First-principles data

B2 PdLi, +1% biaxial strain in the (001) plane; PBEsol (remark: without LO-TO splitting); highest phonon wavenumber at q = 0 (without LO–TO splitting) 396 cm^-1
Mo<sub>2</sub>SeS<sub>3</sub>, 2D sheet, +1.6% biaxial strain in its plane; LDA (remark: without LO-TO splitting); highest phonon wavenumber at q = 0 (without LO–TO splitting) 454 cm^-1
Ga<sub>4</sub>Al<sub>2</sub>PAs<sub>5</sub> [#8]; GFN1-xTB (tight binding) (remark: without LO-TO splitting); highest phonon wavenumber at q = 0 (without LO–TO splitting) 388 cm^-1
K<sub>2</sub>NaAlAs<sub>2</sub> [#72]; PBE (remark: without LO-TO splitting); highest phonon wavenumber at q = 0 (without LO–TO splitting) 314 cm^-1